Computed values

We ran RPBE on PtAl<sub>2</sub> (platinum dialuminide) (Fm-3m, cubic) (fluorite-type structure, in shear on (001) along [100], other stresses relaxed) (remark: past the first instability in r2SCAN) and found that its true stress in shear at 9.6% strain is 2.97 GPa, its true stress in shear at 10.5% strain is 2.93 GPa and its true stress in shear at 14% strain is 1.61 GPa.

We ran r2SCAN+rVV10 on layered hexagonal GaN with Hf donors on 6.25% of the cation sublattice and compensating metal-site vacancies on 2.08% of it, flat layers imposed (stress-free, one quasi-random Ga44Hf3N48 cell) (remark: not checked against measurements) and found that its relative energy with respect to the wurtzite phase is 381.3 meV per formula unit.

We ran B3LYP-D4/C-PCM on the second transition state in the aqueous cleavage of the Si-C bond of Si(OSiH3)3-CH3 (a cluster model of a low-k organosilicate) by water (helped by ethylenediamine) (3 further explicit waters, etchant at 1 mol/L, associative path; at this point: Si-C breaks and H transfer) and found that its internuclear distance of the scissile Si–C bond to the leaving group is 2.552 Å and its magnitude of the imaginary vibrational frequency is 828 cm⁻¹.

We ran optB88-vdW//rev-vdW-DF2 on Ni(CO)<sub>4</sub> adsorbed on the Si-precovered (5.2 nm⁻²), Ni/Si-terminated (111) surface of NiSi (1.16 nm² cell) (remark: the same calculation in rev-vdW-DF2 missed its lab check on clean surfaces; the surface itself rearranges; an adsorbed state may be short-lived) and found that its chemisorption or physisorption energy (negative if bound) is -0.43 eV and its change in E<sub>ads</sub> with respect to the pristine surface (positive = less strongly bound) is 0.65 eV.

When an unsupported (10-10) nanosheet of 6 cation layers taken from the wurtzite polymorph of AlN (P6_3mc) (2×1 cell, with 1 NH3 taken up on each face per 31 Å² cell) is calculated with r2SCAN on r2SCAN+rVV10 geometries (remark: not checked against measurements; sensitive to the arrangement of H), the absolute electrostatic potential energy difference between the vacuum regions on either side of the slab is 0.00 eV.

We ran r2SCAN on the Σ5 (430)/(100)[001] asymmetric tilt grain boundary in bcc W (remark: this method missed its lab check) and found that its grain boundary energy is 2.833 J/m² and its area-normalized excess volume is 0.32 Å.

We ran r2SCAN+rVV10 on a wurtzite AlN(0001) capacitor with short-circuited Mo(110) electrodes (6 cation planes thick, bcc Mo strained to fit the film, abrupt single-domain model, planes counted from the interface that the polarization points away from) (remark: not checked against measurements) and found that its average Bader charge of the cations in cation plane 1 is 2.38 e, its average Bader charge of the cations in cation plane 2 is 2.39 e, its average Bader charge of the cations in cation plane 3 is 2.39 e, its average Bader charge of the cations in cation plane 4 is 2.39 e, its average Bader charge of the cations in cation plane 5 is 2.39 e and its average Bader charge of the cations in cation plane 6 is 2.14 e.

We ran r2SCAN+rVV10 on rs-GaN with 33.3 cation% Lu (stress-free, one quasi-random Ga32Lu16N48 cell) (remark: not checked against measurements) and found that its a-axis lattice parameter is 4.460 Å.

We ran HSE06+rVV10 on r2SCAN+rVV10 geometries on K adatom on free-standing 1H-MoS<sub>2</sub> monolayer with a θ = 21.8° 5-7 tilt GB featuring S-S bonds (where it lands, in a periodic sheet of 120 atoms) (remark: the cell has a second, opposite boundary; the spin state depends on the k-mesh) and found that its energy of the highest occupied state referenced to the atom-side vacuum level is -5.17 eV and its energy of the lowest unoccupied state referenced to the atom-side vacuum level is -4.79 eV.

When an isolated Sc⁰–W⁰ atom pair (lowest electronic state found, head-on collision, by centre-of-mass energy) is calculated with scalar-relativistic MP2 (remark: not checked against measurements), the minimum internuclear distance at a collision energy of 300 eV is 0.837 Å, the minimum internuclear distance at a collision energy of 1000 eV is 0.616 Å and the minimum internuclear distance at a collision energy of 3000 eV is 0.4399 Å.

When the gas-phase dissociative ionization e⁻ + Zr(NCO)(OMe)3 → Zr(NCO)(OMe)2⁺ + OCH3 + 2 e⁻ is calculated with r2SCAN-D4//ωB97X-D3(BJ) (remark: not checked against measurements), the 0 K thermochemical limit for the reaction is 11.01 eV.

When substitutional Cr on the Al site at the 180° domain wall lying in the (21-30) plane of wurtzite AlN (an IDB* with a kink every 2½ cells, whose step moves those kinks, charge 0, one defect per 82 Å² of wall) is calculated with LDA on r2SCAN+rVV10 geometries (remark: not checked against measurements; one structure has almost no gap), the migration barrier for the domain-wall step through the defect, easier direction is 0.816 eV, the energy barrier for the DW to step through the point defect, hard direction of motion is 0.828 eV, the overall activation energy for the domain wall to cross the defect, easier direction is 1.214 eV and the overall migration barrier of the domain wall past the defect in the harder direction is 1.239 eV.

We ran rev-vdW-DF2 on bond cleavage in Mo(NH)Cl<sub>4</sub>* yielding MoNCl<sub>4</sub>* and H* on the Mo/N-terminated (001) facet of β-phase Mo<sub>2</sub>N (remark: this method puts whole depositions too far uphill) and found that its ΔE<sub>r</sub> (each adsorbed species calculated separately) is 0.32 eV.

When the dissociation of SiCl<sub>2</sub>N(C(CH<sub>3</sub>)(NCH(CH<sub>3</sub>)<sub>2</sub>))(CH(CH<sub>3</sub>)<sub>2</sub>)* into SiClN(C(CH<sub>3</sub>)(NCH(CH<sub>3</sub>)<sub>2</sub>))(CH(CH<sub>3</sub>)<sub>2</sub>)* and Cl* on the Si-terminated NiSi<sub>2</sub>(111) surface is calculated with rev-vdW-DF2 (remark: this method missed its lab check), the activation barrier relative to the adsorbed reactant is 0.26 eV.

We ran r2SCAN+rVV10 on a shorted capacitor of wurtzite AlN (0001) between O-ended IrO2(101) electrodes (8 cation planes thick, rutile IrO2 strained to fit the film, single domain, polarized from bottom to top, with one N moved from the film's outermost layer into the electrode at the top interface, one per 50 Å², neutral cell, planes counted from the interface that the polarization points away from) (remark: not checked against measurements; an electrode reconstructed; the vacancy moved or changed its form; the defect is spread over several sites) and found that its layer-resolved defect-induced band shift vs. E<sub>F</sub> (cation layer 1) is -0.06 eV, its layer-resolved defect-induced band shift vs. E<sub>F</sub> (cation layer 2) is -0.13 eV, its layer-resolved defect-induced band shift vs. E<sub>F</sub> (cation layer 3) is -0.24 eV, its layer-resolved defect-induced band shift vs. E<sub>F</sub> (cation layer 4) is -0.35 eV, its layer-resolved defect-induced band shift vs. E<sub>F</sub> (cation layer 5) is -0.46 eV and its layer-resolved defect-induced band shift vs. E<sub>F</sub> (cation layer 6) is -0.52 eV.

We ran r2SCAN on r2SCAN+rVV10 geometries on a C atom (in a molecule with no bond to the surface; bonded to 3 H and C; one of 3 alike) of intact adsorbed (2,4-dimethylpentadienyl)(ethylcyclopentadienyl)ruthenium on (101) face of alpha-cristobalite SiO<sub>2</sub> carrying 4.9 hydroxyls per square nanometre as single silanols (coverage 0.61 per nm²) and found that its ground-state Bader charge of C is 0.04 e, its Q<sub>Bader</sub> of C (final state, incl. core-hole charge) is -1.10 e, its Bader electrons gained by the adsorbate upon core-hole creation (overestimates the charge transfer) is 0.05 and its highest minus lowest initial-state C 1s core-level shift (CLS) among like atoms is 0.39 eV.